DFT results

BaTiAs2 [P4/nmm], compare: mixture
functional: BEEF-vdW against the same mixture relaxed again
formation energy from competing phases (BEEF-vdW): -1 meV atom⁻¹

Pt<sub>3</sub>HgCd<sub>2</sub> [Cmmm], compare: mixture
functional: BEEF-vdW against the same mixture relaxed again
formation energy from competing phases (BEEF-vdW): 36 meV atom⁻¹

ZnTa<sub>2</sub>N<sub>4</sub> [I-42d], compare: mixture
functional: BEEF-vdW against the same mixture relaxed again
formation energy from competing phases (BEEF-vdW): 23 meV atom⁻¹

Sc12Co7B16 [P6/mmm], compare: mixture
functional: BEEF-vdW against the same mixture relaxed again
formation energy from competing phases (BEEF-vdW): 96 meV atom⁻¹

CuInGe<sub>2</sub>P<sub>4</sub> [I-4], compare: mixture
functional: BEEF-vdW against the same mixture relaxed again
formation energy from competing phases (BEEF-vdW): 2 meV atom⁻¹

LaW<sub>2</sub>N<sub>3</sub> [P4/mmm], compare: mixture
functional: BEEF-vdW against the same mixture relaxed again
formation energy from competing phases (BEEF-vdW): 13 meV atom⁻¹

MoO [I4<sub>1</sub>32], compare: mixture
functional: BEEF-vdW against the same mixture relaxed again
formation energy from competing phases (BEEF-vdW): 71 meV atom⁻¹

Ir<sub>3</sub>Pt<sub>2</sub>P<sub>2</sub> [Cmcm], compare: mixture
functional: BEEF-vdW against the same mixture relaxed again
formation energy from competing phases (BEEF-vdW): 1 meV atom⁻¹

Pd5As3 [P21/m], compare: mixture
functional: BEEF-vdW against the same mixture relaxed again
formation energy from competing phases (BEEF-vdW): -3 meV atom⁻¹

SrSc<sub>3</sub>As<sub>3</sub> [C2/m], compare: mixture
functional: BEEF-vdW against the same mixture relaxed again
formation energy from competing phases (BEEF-vdW): 31 meV atom⁻¹

Hf<sub>3</sub>B [Pnma], compare: mixture
functional: BEEF-vdW against the same mixture relaxed again
formation energy from competing phases (BEEF-vdW): 20 meV atom⁻¹

Ti<sub>3</sub>NbGe<sub>2</sub> [Pmm2], compare: mixture
functional: BEEF-vdW against the same mixture relaxed again
formation energy from competing phases (BEEF-vdW): 1 meV atom⁻¹